Computed values

## wurtzite-stannite ZnCu2GeS4
strained cells' levels (r2SCAN, without spin-orbit coupling) results
electrons' deformation potential: 6.3 eV

## (310)-oriented TaTi4N5 surface (space group I4/m)
r2SCAN results
surface energy: 1.47 J/m2

## Mg2B2O5 (space group P-1)
HSE06 results
calculated band gap: 7.14 eV

## Al2CuAsSe2 (space group I-4m2)
r2SCAN results
calculated band gap: 1.15 eV

## monoclinic ZnAs2
r2SCAN, of the electrons alone, at long wavelengths results
refractive index: 3.384
birefringence: 0.397

## Na2CuP (space group Cmcm)
HSE06 results
calculated least direct gap: 1.47 eV
density: 2.95 g/cm³
energy above competing phases: -40 meV/atom

## MgBeSn2Sb4 (space group I-4)
G0W0 with spin-orbit coupling results
calculated band gap: 0.61 eV

## Ba3IrC3N3 (space group P63/m)
r2SCAN results
lattice thermal conductivity along a at 300 K by the Boltzmann equation in r2SCAN: 1.54 W/(m K)
lattice thermal conductivity along b at 300 K by the Boltzmann equation in r2SCAN: 1.54 W/(m K)
lattice thermal conductivity along c at 300 K by the Boltzmann equation in r2SCAN: 2.86 W/(m K)
free path beyond which half of the heat is carried at 300 K by the Boltzmann equation in r2SCAN: 35.2 nm
mean lattice thermal conductivity with one isotope of each element at 300 K by the Boltzmann equation in r2SCAN: 1.99 W/(m K)
share of the heat-carrying phonons' scattering that is by four-phonon collisions at 300 K by the Boltzmann equation in r2SCAN: 21.0 %

## FeSr2N2 (space group P-1)
r2SCAN results
remark: the magnetic order is undecided
net magnetic moment: 0.08 μB/atom

## Al2TeS2 (space group I41md)
r2SCAN+rVV10 results
volume: 25.2 Å³/atom

## LiAu4In (space group C2/m)
r2SCAN results
density: 14.37 g/cm³
energy above competing phases: 25 meV/atom
states at Fermi level: 0.28 per eV per atom

## luzonite-type AlGa3As4
HSE06 results
calculated least direct gap: 1.61 eV
calculated band gap with spin-orbit coupling: 1.50 eV
density: 4.85 g/cm³
energy above competing phases: 3 meV/atom
measured: Ga0.75Al0.25As (alloy, F-43m): band gap 1.81 eV (film, 300 K, direct, reflectivity)